DFT results

crystal  symmetry  case  method  remark  result
ordered Na₀.₇₅Li₀.₂₅HSe  P2, #3  -  r²SCAN  -  compression modulus 13 GPa
Ta2MoN3  P-6m2  -  r2SCAN+rVV10  doubtful: it includes the strain energy of another functional's geometry  ΔHf -1.06 eV atom⁻¹
In8GaSn6  R-3  (10-11) surface, 13.6 Å film  HISS  doubtful: it includes the strain energy of another functional's geometry  surface energy 0.32 J m⁻²
Pt3B2  R-3c  (10-10) surface, 6.8 Å film  HSE  -  WF 5.25 eV
CdAs₂  I4₁22, #98  Au on the Cd site, 1 out of 8  DFT-LDA  doubtful: it includes the strain energy of another functional's geometry  energy of substitution 0.91 eV
VCo₅Cu₂  I4/mmm, #139  -  r²SCAN  doubtful  a-axis length 3.532 Å; c-axis length 14.45 Å; D_calc 8.709 g/cc; average nearest-neighbor distance ⟨dNN⟩ 2.497 Å; mean V–neighbor distance (12 nearest neighbors) 2.504 Å
Hg₅ZnS₃Se₃  P3m1, #156  I on the Se site (site 1 of 3), 1 out of 9  r2SCAN+D3(BJ)+SOC  doubtful: it includes the strain energy of another functional's geometry  energy of substitution 0.17 eV
In4As3PS4  Cm  -  GGA-PBEsol  -  ΔHf -0.33 eV atom⁻¹
ZrTiCoPd  P4mm, #99  -  EAM (force field)  doubtful: it relaxed to a cell whose proportions differ from the given one's by over 8%; without LO-TO splitting  top zone-centre optical mode 243 cm⁻¹
B1 HfN  -  Li on the Hf site, x_Li = 6.25%  BLYP  -  near-Fermi-level density of states (DOS, window half-width ≈ 0.4 eV) 0.290 states/eV per atom
V₃S₄  P6₃/m, #176  -  PBEsol+DMFT  -  maximum long-time d-shell magnetic moment in the paramagnetic phase 0.444 Bohr magnetons; maximum short-time (τ = 0) d-shell moment 1.889 Bohr magnetons
CaPtSiGe₂  I4mm, #107  Sc on the Ca site, 1 out of 5  PET-MAD-S 1.6 (machine-learned potential)  -  energy of substitution 0.81 eV
VO₂(R)  -  (100) facet, 11.3 Å thick film  r²SCAN  -  near-Fermi-level density of states (DOS, window half-width ≈ 0.2 eV) 0.341 states/eV per atom; spin polarization near the Fermi level 100 %; max. atomic spin moment ms 1.384 Bohr magnetons
Cd5SSeTe3  Cm  (010) surface, 4.4 Å film  r²SCAN  -  theoretical Eg (direct) 2.404 eV
YGa2AlN4  Pmm2  neutral Y-on-Ga antisite, 32-atom cell  GGA-PBEsol  -  theoretical widest gap in the density of states around EF 1.762 eV; theoretical ε(lowest unoccupied) − ε(highest occupied) 1.762 eV
KReO₄  I4₁/a, #88  neutral vacant Re site, calculated in a cell of 24 atoms  HSE  doubtful  theoretical widest gap in the density of states around EF 1.956 eV
Na6AsPS8  Pm  -  DFT-LDA  doubtful  hole conductivity effective mass (directional harmonic mean) 4.262 mₑ
LaY₄Al₅  P4/mmm, #123  -  PET-OMat-S (machine-learned potential)  -  elastic stiffness coefficient c44 62.48 GPa; VRH Poisson's ratio 0.277; longitudinal acoustic velocity (polycrystalline average) 4.888 km/s; S-wave velocity of the polycrystalline material 2.714 km/s; elastic-constant Debye temperature TD 311.5 K
Sc₃HfPt₁₂  P4/mmm, #123  neutral vacant Pt site (site 1 of 5), 32-atom supercell, elemental reference states  LAK  doubtful: it includes the strain energy of another functional's geometry  energy of formation 1.74 eV
AuAg₄Sn  Amm2, #38  -  MACE-MPA-0 (machine-learned potential)  -  Hill shear modulus 18.39 GPa; VRH Young's modulus 50.68 GPa; VRH Poisson's ratio 0.378; longitudinal acoustic velocity (polycrystalline average) 2.945 km/s; S-wave velocity of the polycrystalline material 1.306 km/s; elastic-constant Debye temperature TD 163.9 K
Hf₃S₅Te  P31m, #157  sheet, 1-layer  rVV10  -  IP 5.97 eV
Sc3CrS6  R-3  -  TASK  -  max. atomic spin moment ms 2.997 Bohr magnetons
BaInTaO₅  -  (110) film, ca. 11 Å thick, in the ordered crystal's own setting  HSE  -  theoretical Eg (direct) 4.239 eV
MnFePdNi(112̄0)  P3m1, #156  7.7 Å thick film  r²SCAN  doubtful  WF 4.09 eV